First-principles data

ordered InP0.25As0.5Sb0.25 [Amm2]
functional: HSE03
remark: doubtful: it includes the strain energy of another functional's geometry
ΔE relative to the Pmm2 configuration: 9.315 meV atom⁻¹

Y2GeSnO7 [Cm]
functional: HSE03
calculated band gap Eg: 4.72 eV

ordered Ga0.5Al0.5Sb [R3m]
functional: DFT (PBE)
cell volume per atom: 30.1 Å3/atom

Mg2HgZn2Te5 [R3m], R3m order with 12% unlike pairs
functional: vdW-DF-C09
remark: doubtful: it includes the strain energy of another functional's geometry
relative energy vs. the R3m ordering with 0% heteroatomic pairs: -0.286 meV atom⁻¹